Simulation summary

Compound	Symmetry	Case	Theory	Remark	Result
β-SrHN	-	(1 1 0)-oriented surface, 10.4 Å thick film	r2SCAN+D4	doubtful: it includes the strain energy of another functional's geometry	surface energy 0.65 J/m2
MgZn2O3	P-3m1, no. 164	(11-20)-oriented surface, 6.0 Å thick film	r2SCAN+D3(BJ)	-	ionization energy 5.08 eV